Calculated properties

With HSE06, we obtain for AgAlO2 (I-42d) a formation enthalpy of -2.0 eV atom⁻¹.
Calculations on Tl3PS4 (R3m) with r2SCAN+rVV10 yield a volumetric mass density of 6.35 g/cc and an energy of cohesion of 3.36 eV atom⁻¹. Measurements on Tl3PS4 (K3PS4 type, Pnma) find a density of 6.04 g/cm³ (X-ray density, X-ray diffraction).
Calculations on hexagonal KTe (P6₃/mmc, hexagonal) (gap: HSE06, wavelength: 589, thickness: 500) with an independent-particle absorption spectrum (PBE, shifted to HSE06's gap) yield a theoretical absorption onset relative to the band gap of 0.02 eV, a spread in the absorption edge across light polarizations of 0.36 eV, an optical absorption coefficient α at 589 nm of 4.48 per μm and a theoretical maximum solar cell efficiency for a film 500 nm thick of 31.4 %.
With r2SCAN+rVV10, we obtain for NaLiBe2F6 (I-42d) a formation enthalpy of -3.3 eV atom⁻¹.